optB86b-vdW run on AgGaSe₃Zn (Cm) (remark: doubtful: it includes the strain energy of another functional's geometry) finished: enthalpy of formation = -0.47 eV per atom
r2SCAN run on Cr₂CuTi₆V₆ (Fmmm) (remark: doubtful) finished: enthalpy of formation = 0.03 eV per atom
PBEsol run on nadorite (ClO₂PbSb) finished: enthalpy of formation = -1.38 eV per atom
MACE-MPA-0 (machine-learned potential) run on Hg₃MgSTe₃ (Pm) finished: enthalpy of formation = -0.36 eV per atom
LDA run on Cs4PtO4 (C2/m) (remark: doubtful: it includes the strain energy of another functional's geometry) finished: enthalpy of formation = -1.48 eV per atom
PET-OMAD-S (machine-learned potential) run on ScTe2 (Immm) finished: enthalpy of formation = -1.03 eV per atom
r2SCAN-L run on C₄MoSi₂Ta (P3m1) (remark: doubtful: it includes the strain energy of another functional's geometry) finished: enthalpy of formation = 0.05 eV per atom
PET-OMat-S (machine-learned potential) run on Al₆FeMnSc₈ (I4/mmm) finished: enthalpy of formation = -0.36 eV per atom
PBEsol run on CoS₂Ti₃Zr₃ (P6̄2m) finished: enthalpy of formation = -0.96 eV per atom
PBEsol run on MgIrNiGa (F-43m) finished: enthalpy of formation = -0.38 eV per atom
MACE-MPA-0 (machine-learned potential) run on As₂CrLa (R3̄m) finished: enthalpy of formation = -0.78 eV per atom
PBEsol run on Mg₂NiO₄Zn (Cmmm) (remark: not the ground state) finished: enthalpy of formation = -1.88 eV per atom
PBEsol run on BaO₂Sr (Cmmm) finished: enthalpy of formation = -2.61 eV per atom
r2SCAN run on In₅NiY₃ (P6̄2m) finished: enthalpy of formation = -0.61 eV per atom
PBEsol run on Sb₂ZnZr₆ (P6̄2m) finished: enthalpy of formation = -0.58 eV per atom
MACE-MPA-0 (machine-learned potential) run on CdCl₆CsTl (P312) finished: enthalpy of formation = -1.29 eV per atom
r2SCAN run on Pb5Se4Te (Immm) finished: enthalpy of formation = -0.64 eV per atom
HSE06 run on BaCaGe (Pnma) finished: enthalpy of formation = -0.65 eV per atom
rev-vdW-DF2 run on S₄Se₂Sn₃ (P1̄), nanosheet, 1 layer finished: enthalpy of formation = -0.38 eV per atom
PET-OMAD-S (machine-learned potential) run on Au₂TaW₅ (P4̄m2) finished: enthalpy of formation = 0.24 eV per atom
r2SCAN run on Pt₈Sb (I4/mmm) finished: enthalpy of formation = -0.09 eV per atom
PBEsol run on Ni₄Zn (I4/m) finished: enthalpy of formation = -0.10 eV per atom
vdW-DF run on MgO₄SiZn (P2/m) (remark: doubtful: it includes the strain energy of another functional's geometry) finished: enthalpy of formation = -2.35 eV per atom
r2SCAN run on CoMoRu₄ (P6̄m2) finished: enthalpy of formation = 0.11 eV per atom